Mg3MnTe4 (P-3m1), temperature: 300, grain: 50 / r2SCAN (remark: without scattering by spins) / largest eigenvalue of κ_lat (r2SCAN, phonon BTE, T = 300 K): 1.99 W m⁻¹ K⁻¹ / mean κ_lat at room temperature with no phonon–isotope scattering (r2SCAN phonon BTE): 1.61 W m⁻¹ K⁻¹ / lattice thermal conductivity along the a axis at room temperature from the Boltzmann transport equation with r2SCAN: 1.40 W m⁻¹ K⁻¹ / component of the lattice thermal conductivity tensor along b at room temperature (DFT-r2SCAN, BTE): 1.40 W m⁻¹ K⁻¹ / κL along c at room temperature (r2SCAN-BTE): 1.99 W m⁻¹ K⁻¹
AgCuAl2S4 (I-4), temperature: 300 / r2SCAN / largest eigenvalue of κ_lat (r2SCAN, phonon BTE, T = 300 K): 2.15 W m⁻¹ K⁻¹ / mean κ_lat at room temperature with no phonon–isotope scattering (r2SCAN phonon BTE): 2.04 W m⁻¹ K⁻¹ / fractional four-phonon contribution to the inverse lifetime of heat-carrying phonons at room temperature from Boltzmann transport theory at the r2SCAN level: 21.6 % / Λ50 at room temperature (phonon BTE, r2SCAN): 61.8 nm / lattice thermal conductivity along the a axis at room temperature from the Boltzmann transport equation with r2SCAN: 2.15 W m⁻¹ K⁻¹ / component of the lattice thermal conductivity tensor along b at room temperature (DFT-r2SCAN, BTE): 2.15 W m⁻¹ K⁻¹
Ga2Ge2S5 (Pna21) / r2SCAN / largest eigenvalue of κ_lat (r2SCAN, phonon BTE, T = 300 K): 3.56 W m⁻¹ K⁻¹
ScNb2O6 (P21/c, No. 14), temperature: 300, grain: 50 / r2SCAN / largest eigenvalue of κ_lat (r2SCAN, phonon BTE, T = 300 K): 4.12 W m⁻¹ K⁻¹ / mean κ_lat at room temperature with no phonon–isotope scattering (r2SCAN phonon BTE): 3.49 W m⁻¹ K⁻¹ / fractional four-phonon contribution to the inverse lifetime of heat-carrying phonons at room temperature from Boltzmann transport theory at the r2SCAN level: 11.5 % / Λ50 at room temperature (phonon BTE, r2SCAN): 21.3 nm / lattice thermal conductivity along the a axis at room temperature from the Boltzmann transport equation with r2SCAN: 3.14 W m⁻¹ K⁻¹ / component of the lattice thermal conductivity tensor along b at room temperature (DFT-r2SCAN, BTE): 3.29 W m⁻¹ K⁻¹
La3GaSe6 (Cmc21) / r2SCAN / largest eigenvalue of κ_lat (r2SCAN, phonon BTE, T = 300 K): 2.16 W m⁻¹ K⁻¹
Ba3AlP3 (Cmce) / r²SCAN+rVV10 / largest eigenvalue of κ_lat (r2SCAN, phonon BTE, T = 300 K): 1.65 W m⁻¹ K⁻¹
Ca2ScSbO6 (P21/c) / r2SCAN / largest eigenvalue of κ_lat (r2SCAN, phonon BTE, T = 300 K): 7.41 W m⁻¹ K⁻¹
CsLaS2 (R-3m, No. 166) / r2SCAN / largest eigenvalue of κ_lat (r2SCAN, phonon BTE, T = 300 K): 3.16 W m⁻¹ K⁻¹
AgTaWO6 (R3, No. 146) / r2SCAN / largest eigenvalue of κ_lat (r2SCAN, phonon BTE, T = 300 K): 4.65 W m⁻¹ K⁻¹
OsGe (P213, No. 198) / r2SCAN / largest eigenvalue of κ_lat (r2SCAN, phonon BTE, T = 300 K): 9.03 W m⁻¹ K⁻¹ / relative increase in r²SCAN κ_lat at room temperature on removing phonon-isotope scattering: 1.7 %
Hg2ZnTe2S (Cmc21, No. 36) / r²SCAN+rVV10 / largest eigenvalue of κ_lat (r2SCAN, phonon BTE, T = 300 K): 0.61 W m⁻¹ K⁻¹
CaGeTe2 (Pm, No. 6) / r²SCAN+rVV10 / largest eigenvalue of κ_lat (r2SCAN, phonon BTE, T = 300 K): 5.27 W m⁻¹ K⁻¹
Hf2TiO6 (P42/mnm, No. 136) / r2SCAN / largest eigenvalue of κ_lat (r2SCAN, phonon BTE, T = 300 K): 8.26 W m⁻¹ K⁻¹
LiGe3SbTe5 (R3m, No. 160) / r²SCAN+rVV10 / largest eigenvalue of κ_lat (r2SCAN, phonon BTE, T = 300 K): 1.26 W m⁻¹ K⁻¹
half-Heusler ZrNiSn / r2SCAN / largest eigenvalue of κ_lat (r2SCAN, phonon BTE, T = 300 K): 17.87 W m⁻¹ K⁻¹ / relative increase in r²SCAN κ_lat at room temperature on removing phonon-isotope scattering: 11.54 %
KMgBi (P4/nmm) / r2SCAN / largest eigenvalue of κ_lat (r2SCAN, phonon BTE, T = 300 K): 3.70 W m⁻¹ K⁻¹
In2GeS (I-42d, No. 122) / r²SCAN+rVV10 / largest eigenvalue of κ_lat (r2SCAN, phonon BTE, T = 300 K): 8.57 W m⁻¹ K⁻¹
Sm2MoO6 (C2/c) / r2SCAN / largest eigenvalue of κ_lat (r2SCAN, phonon BTE, T = 300 K): 3.32 W m⁻¹ K⁻¹
defect chalcopyrite ZnIn2Te4 / r2SCAN / largest eigenvalue of κ_lat (r2SCAN, phonon BTE, T = 300 K): 3.66 W m⁻¹ K⁻¹
LaIn3N4 (Cm, No. 8) / r2SCAN / largest eigenvalue of κ_lat (r2SCAN, phonon BTE, T = 300 K): 23.65 W m⁻¹ K⁻¹
AgGaTeSe (I212121, No. 24) / r2SCAN / largest eigenvalue of κ_lat (r2SCAN, phonon BTE, T = 300 K): 0.76 W m⁻¹ K⁻¹
CdGaON (Pmn21, No. 31), temperature: 300 / r2SCAN / largest eigenvalue of κ_lat (r2SCAN, phonon BTE, T = 300 K): 29.60 W m⁻¹ K⁻¹ / mean κ_lat at room temperature with no phonon–isotope scattering (r2SCAN phonon BTE): 23.94 W m⁻¹ K⁻¹ / fractional four-phonon contribution to the inverse lifetime of heat-carrying phonons at room temperature from Boltzmann transport theory at the r2SCAN level: 10.3 % / Λ50 at room temperature (phonon BTE, r2SCAN): 54.2 nm / lattice thermal conductivity along the a axis at room temperature from the Boltzmann transport equation with r2SCAN: 29.60 W m⁻¹ K⁻¹ / component of the lattice thermal conductivity tensor along b at room temperature (DFT-r2SCAN, BTE): 16.88 W m⁻¹ K⁻¹
Cu2SiS3 (Cmc21) / r2SCAN / largest eigenvalue of κ_lat (r2SCAN, phonon BTE, T = 300 K): 6.30 W m⁻¹ K⁻¹
Be2SnSiSb4 (I-4) / r2SCAN / largest eigenvalue of κ_lat (r2SCAN, phonon BTE, T = 300 K): 27.02 W m⁻¹ K⁻¹